crystal & space group & method & remark & formation energy [eV per atom] \\
\hline
W4Zn3CdSe16 & P2, monoclinic & DFT (PBEsol) & - & -0.19 \\
HgCd3Se3Te & Cm, monoclinic & SOGGA11 & - & -0.50 \\
PbRu2Cr & R-3m, rhombohedral & hybrid DFT (HSE06) & - & 0.12 \\
In2S2Se & I41md, tetragonal & PET-OMat-S (machine-learned potential) & - & -0.54 \\
Mg4PtCu & I422 & r2SCAN+D3(BJ)-ATM+SOC & - & -0.41 \\
WVGe4 & C2/m, monoclinic & r2SCAN+SOC & - & 0.02 \\
InScS2 & R-3m, rhombohedral & MS-PBEl & - & -1.30 \\
Au8VNb & Cmmm, orthorhombic & DFT (r2SCAN) & - & -0.08 \\
Nb3SeS8 & C2/m, monoclinic & DFT (r2SCAN) & doubtful: it includes the strain energy of another functional's geometry & -0.77 \\
RhMnTiGe & F-43m, cubic & DFT-LDA & - & -0.61 \\
PdPtMn2 & P4/mmm, tetragonal & DFT (r2SCAN) & not the ground state & -0.59 \\
PrFeSi & P4/nmm & SevenNet-0 (machine-learned potential) & - & -0.61 \\
TiZr2S3Se3 & R3, rhombohedral & r2SCAN+rVV10 & - & -1.62 \\
NaCs2AsBr2Cl4 & I4/mmm, tetragonal & DFT-LDA & doubtful: it includes the strain energy of another functional's geometry & -1.60 \\
Cu2AgMg & I4/mmm, tetragonal & hybrid DFT (HSE06) & - & -0.07 \\
CuHf4N2S & P-6m2, hexagonal & DFT (PBEsol) & - & -1.30 \\
WV3S6Te2 & P3m1 & r2SCAN+rVV10 & - & -0.84 \\
VTi2 & Cmcm, orthorhombic & DFT (r2SCAN) & - & 0.11 \\
RhMo2C & P63/mmc, hexagonal & DFT (r2SCAN) & - & -0.06 \\
Ca3La3Rh3PdPt2 & C2 & hybrid DFT (HSE06) & - & -0.87 \\
AgPSe & Pnma & PET-MAD-S 1.6 (machine-learned potential) & - & -0.09 \\
Al3GaNi4 & P4/mmm, tetragonal & OFR2 & doubtful: it includes the strain energy of another functional's geometry & -0.59 \\
TaRuIrCo & Pmmm & DFT-LDA & doubtful: it includes the strain energy of another functional's geometry & -0.39 \\
SnHfScN & P63mc, hexagonal & DFT (PBEsol) & - & -1.31 \\